{"formula": "free-standing (010) slab of antipolar orthorhombic (Pbca) ZrO₂ with 6 cation layers", "case": "Miller indices referred to a 10.1 × 5.3 × 5.1 Å cell, under -1.5% biaxial strain, clean surfaces", "xc": "r2SCAN+rVV10", "remark": "not checked against measurements; the k-mesh can miss a band edge", "mean IE of the two faces [eV]": 7.63, "mean electron affinity of the two faces [eV]": 3.81, "calculated E_gap (counting any surface states) [eV]": 3.82}
{"formula": "unsupported 8-cation-layer Hf₀.₅Zr₀.₅O₂ (1̄11) slab cleaved from the monoclinic P21/c phase", "case": "interleaved Hf and Zr planes, each face modified by 4 replacement(s) of one O with 2 F per 44 Å² cell", "xc": "r2SCAN+rVV10", "remark": "not checked against measurements; the k-mesh can miss a band edge", "ionization energy of the surface with the higher vacuum level [eV]": 9.95, "ionization energy of the surface with the lower vacuum level [eV]": 9.64, "χ (face with higher E_vac) [eV]": 5.62, "lower-vacuum-level-side electron affinity [eV]": 5.31, "calculated E_gap (counting any surface states) [eV]": 4.33}
{"formula": "isolated TiO₂(001) slab of 6 cation layers cleaved from bulk anatase (I41/amd)", "case": "2×2 cell, with 1 × (O replaced by 2 F) on each face per 57 Å² cell", "xc": "one-shot HSE06 on r2SCAN+rVV10 orbitals and geometries", "remark": "this method missed its lab check; the k-mesh can miss a band edge", "average bulk-referenced IP of the two surfaces [eV]": 8.68}
{"formula": "polar o-phase (Pca21) HfO₂ (100) film with 6 layers of metal ions and vacuum on both sides", "case": "bulk P along [001], H₂O surface density of 2 per 25 Å² on each of the two faces", "xc": "HSE06 on r2SCAN+rVV10 geometries", "remark": "this method missed its lab check; sensitive to the arrangement of H; the k-mesh can miss a band edge", "average bulk-referenced IP of the two surfaces [eV]": 6.96}
{"formula": "a free-standing (11-20) film of 10 cation layers cut from wurtzite (P63mc) ZnO", "case": "with 1 H2O taken up on each face per 29 Å² cell", "xc": "r2SCAN+rVV10", "remark": "not checked against measurements; sensitive to the arrangement of H; the k-mesh can miss a band edge", "mean IE of the two faces [eV]": 6.37, "mean electron affinity of the two faces [eV]": 4.88, "calculated E_gap (counting any surface states) [eV]": 1.49}
{"formula": "free-standing α-Al₂O₃(112̄0) thin film (corundum, R3̄c, 6 cation layers)", "case": "Miller indices referred to a 4.8 × 4.8 × 13.0 Å cell, under -2% biaxial strain, clean surfaces", "xc": "r2SCAN+rVV10", "remark": "not checked against measurements; the k-mesh can miss a band edge", "mean IE of the two faces [eV]": 7.04, "mean electron affinity of the two faces [eV]": 2.83, "calculated E_gap (counting any surface states) [eV]": 4.21}
{"formula": "isolated MgO(100) slab of 5 cation planes built from the B1 (Fm-3m) phase", "case": "pristine surface", "xc": "HSE06 on r2SCAN+rVV10 geometries", "remark": "this method missed its lab check; the k-mesh can miss a band edge", "average bulk-referenced IP of the two surfaces [eV]": 6.07}
{"formula": "a free-standing (-111) film of 6 cation layers cut from monoclinic (P21/c) HfO2", "case": "bare, doped with 2 Al for Hf and 1 O vacancy per 44 Å² cell, dopants in the outermost cation layer", "xc": "r2SCAN+rVV10", "remark": "not checked against measurements; the k-mesh can miss a band edge", "vacuum level on the side nearer the dopants minus the valence band edge energy [eV]": 7.00, "far-side ionization potential (IP) [eV]": 6.83, "electron affinity of the surface near the dopants [eV]": 2.84, "electron affinity (E_vac − EC), far face [eV]": 2.66, "calculated E_gap (counting any surface states) [eV]": 4.16}
{"formula": "unsupported 6-cation-layer Hf₀.₅Zr₀.₅O₂ (1̄11) slab cleaved from the monoclinic P21/c phase", "case": "Hf and Zr in alternate planes, bare, doped with 1 Sr for Hf and 1 O vacancy per 44 Å² cell, dopants in the second cation layer", "xc": "r2SCAN+rVV10", "remark": "not checked against measurements; includes a move of the O vacancy to the surface; the k-mesh can miss a band edge", "vacuum level on the side nearer the dopants minus the valence band edge energy [eV]": 6.20, "far-side ionization potential (IP) [eV]": 6.83, "electron affinity of the surface near the dopants [eV]": 2.53, "electron affinity (E_vac − EC), far face [eV]": 3.16, "calculated E_gap (counting any surface states) [eV]": 3.67}